Computed values

MoMnFeAl in P4mm, V substituting for Mn, 1 in 8 by vdW-DF-cx → density of states within about 0.4 eV of the Fermi level 0.731 states/eV per atom
rhombohedral CaScBi2 in R-3m, no. 166 by HSE06 → density of states within about 0.4 eV of the Fermi level 0.444 states/eV per atom